Computed values

CH2OH* → CHOH* + H* on Rh(100) by r2SCAN+rVV10//rev-vdW-DF2 (remark: the same calculation in rev-vdW-DF2 missed its lab check) → activation energy from the adsorbed reactant 0.23 eV
the reaction N2H4* → 2 NH2* on Ru(0001) precovered with 1.3 dmpd per nm², 1.59 nm² cell, dmpd: 2,4-dimethylpentadienyl by r2SCAN+rVV10//rev-vdW-DF2 (remark: the same calculation in rev-vdW-DF2 missed its lab check on clean surfaces' barriers) → activation energy from the adsorbed reactant 0.36 eV, transition-state energy relative to the separately adsorbed products 2.23 eV
Mo(cyclo-CCHCHCHCH)(CO)2(NO)* → Mo(CO)2(NO)* + cyclo-CCHCHCHCH* on Mo(110) by optB88-vdW//rev-vdW-DF2 (remark: the same calculation in rev-vdW-DF2 missed its lab check; a ligand is bound by another atom than usual; an adsorbate's ring lies on the surface, and has nearly left its metal; the barrier may be far too high, as the path may not begin at the reactant's lowest pose) → activation energy from the adsorbed reactant 1.25 eV
the reaction Ir(acac)(CO)2* → Ir(CH3C(O)CC(CH3)O)(CO)2* + H* on Ir(211) precovered with 2.2 B per nm², 1.82 nm² cell, acac: acetylacetonate by RPBE//rev-vdW-DF2 → activation energy from the adsorbed reactant 1.58 eV, apparent activation energy relative to the gas-phase reactant -0.25 eV